Simulation summary

Q: What does DFT (r2SCAN) give for an O atom (bonded to 1 In, 1 Ga and 1 Zn; 3.05 Å from the defect) at an O vacancy holding one H (charge -1; as H on metal; the missing O was bonded to 2 Ga and 1 Zn; nearest metals Zn at 1.4 Å, Ga at 1.4 Å, Ga at 2.0 Å, Zn at 3.4 Å and Zn at 3.7 Å) in InGaZnO4 quenched into the amorphous state at 3 K ps⁻¹ (remark: not checked against measurements; a learned potential made the glass; it may ionize in a larger cell; metals trap two of the electrons, and in HSE06 such forms are almost never as stable as charge +1; without the cell's charged background, about 0.2 eV higher per unit of positive charge; with the core hole its sign may differ)?
A: The initial-state O 1s core-level shift (CLS) from the mean O binding energy in the defect-free film is -0.45 eV and the O 1s binding energy shift without final-state effects, relative to the same atom in the absence of the defect is -0.22 eV.